DFT results

hexagonal BaSc2Al2O7 (space group P63/m), at 4.5 GPa
functional: r2SCAN meta-GGA
bulk modulus: 161 GPa

trigonal PbMn2F6 (space group P-31m)
functional: mBJ
net moment: 1.11 μB per atom

orthorhombic Mg3Pt3Zn2 (space group Immm), +1.5% biaxial strain in the (001) plane
functional: SevenNet-0 (machine-learned potential)
volume: 15.7 Å³ per atom

NbOF2 (space group P4/mmm)
functional: DFT (PBEsol)
bulk modulus: 144 GPa

tetragonal TaPt6Sb (space group P4/mmm)
functional: MACE-MPA-0 (machine-learned potential)
bulk modulus: 205 GPa

rhombohedral Bi8Te3 (space group R-3m)
functional: GFN1-xTB (tight binding)
lowest optical phonon at the zone centre (negative if imaginary): 28.04 cm⁻¹

triclinic AlGa4NP4 (space group P1)
functional: GFN1-xTB (tight binding)
volume: 20.1 Å³ per atom

orthorhombic PtCo4Ni3 (space group Pmm2), -2% biaxial strain in the (010) plane
functional: PET-OMat-S (machine-learned potential)
volume: 11.2 Å³ per atom

SrCd3Al2 (space group P6/mmm)
functional: HSE06 hybrid DFT
elastic constant C33: 104.6 GPa
elastic constant C44: 19.75 GPa
Poisson's ratio (Hill average): 0.273
longitudinal speed of sound in a polycrystal: 3.771 km/s
transverse speed of sound in a polycrystal: 2.107 km/s
elastic Debye temperature: 242.4 K

trigonal Ga4Al4Sb5As3 (space group P3m1), -2.25% biaxial strain in the (11-20) plane, other dimensions held
functional: r2SCAN meta-GGA
mean distance to the nearest neighbour: 2.519 Å
shortest distance from As to its first shell of neighbours: 2.429 Å
longest distance from As to its first shell of neighbours: 2.520 Å

Cs2TaCl6 (space group P-3m1)
functional: DFT-LDA
density of states within about 0.2 eV of the Fermi level: 0.945 states/eV per atom

trigonal Tc3Si2Te6 (space group P-31c), on the lattice of Mn3Si2Te6
functional: MS0
remark: doubtful: a missing or small moment may come from starting with too little spin, or none
density of states within about 0.4 eV of the Fermi level: 0.529 states/eV per atom

rhombohedral InGaZnO4 (space group R3m), +1% biaxial strain in the (10-10) plane
functional: r2SCAN meta-GGA
remark: doubtful
hole mass (harmonic mean over directions): 1.225 m_e

tetragonal La2CoPt3Ge4 (space group P-4m2), spins ferromagnetic
functional: optB86b-vdW
density of states within about 0.4 eV of the Fermi level: 0.548 states/eV per atom
spin polarisation near the Fermi level: -1.71 %
largest spin moment on one atom: 0.973 μB

36H-SiC (space group P3m1), +4.5% shear strain between [0001] and [11-20]
functional: HSE06 hybrid DFT
remark: doubtful: the result may have an error that comes from the set-up or the analysis
hole mass (harmonic mean over directions): 1.029 m_e
measured: unstrained SiC (4H, P63mc): hole mass = 1 m_e (density-of-states)

rhombohedral MgGa2GeO6 (space group R3), on the lattice of MgGa2SnO6
functional: DFT (PBEsol)
calculated band gap: 2.29 eV

cubic Pd3Sb (space group Pm-3m)
functional: PET-OMat-S (machine-learned potential)
shear modulus (Hill average): 34.00 GPa
Young's modulus (Hill average): 94.48 GPa
elastic constant C11: 176.4 GPa
elastic constant C12: 125.5 GPa
elastic constant C44: 41.27 GPa
Poisson's ratio (Hill average): 0.390

orthorhombic CoPd2 (space group Immm), spins up-down-up-down
functional: DFT-LDA
density of states within about 0.4 eV of the Fermi level: 1.386 states/eV per atom
largest spin moment on one atom: 2.000 μB

hexagonal Ba2In (space group P-62m)
functional: PET-OMAD-S (machine-learned potential)
lowest optical phonon at the zone centre (negative if imaginary): 39.90 cm⁻¹

Cd3Be2Se4Te (space group R3m)
functional: DFT (PBEsol)
volume: 24.6 Å³ per atom

tetragonal Nb5Cu (space group P4/mmm)
functional: DFT (PBEsol)
remark: without LO-TO splitting
top optical phonon: 230 cm⁻¹

trigonal PbSiP2 (space group P3m1), -3% biaxial strain in the (0001) plane
functional: rev-vdW-DF2
volume: 24.8 Å³ per atom

monoclinic Ta2V4FeIr (space group Pm)
functional: DFT (PBEsol)
volume: 14.0 Å³ per atom

orthorhombic Y2O3 (space group Pbca)
functional: r2SCAN meta-GGA
density: 5.243 g/cm³
mean distance to the nearest neighbour: 2.233 Å
lattice constant a: 5.775 Å
lattice constant b: 5.945 Å
lattice constant c: 16.66 Å
mean distance from the Y site to its 6 nearest neighbours: 2.295 Å
measured: Y2O3 (Ia-3): density = 5.01 g/cm³ (298 K)